First-principles data

With DFT-PBEsol, we obtain for K2Na2SSe (space group P4mm) a volume of 29 Å³ per atom. Calculations on Hg3ZnSeS2Te (space group Cm) with Stillinger-Weber (force field) yield a volume of 26 Å³ per atom. Calculations on AsCa2La4NSn2 (space group I4/mmm) with SevenNet-l3i5 (machine-learned potential) yield a volume of 30 Å³ per atom. With HISS, we obtain for CuLaPdY (space group F-43m) a volume of 23 Å³ per atom. With DFT (r2SCAN), we obtain for NaCd2InSe3S (space group Cm) a volume of 29 Å³ per atom. Calculations on AlBNP (space group Pmc2_1) with DFT (r2SCAN) yield a volume of 11 Å³ per atom. Calculations on BeHgSn2As4 (space group I-42m) with hybrid DFT (HSE06) yield a volume of 25 Å³ per atom. With HISS, we obtain for AlCuInLiSe4 (space group I-4) a volume of 24 Å³ per atom. Calculations on InMnGaF6 (space group P312) (+1.5% biaxial strain in the (0001) plane) with AM05 yield a volume of 17 Å³ per atom. With SCAN+rVV10, we obtain for Hf2S4Te2Zr (space group P3m1) (pressure: 4 GPa) a volume of 23 Å³ per atom. Calculations on BaRuRhP2 (space group I-4m2) with MACE-MPA-0 (machine-learned potential) yield a volume of 20 Å³ per atom. Calculations on GaSc2 (space group I4/mmm) with DFT (r2SCAN) yield a volume of 21 Å³ per atom.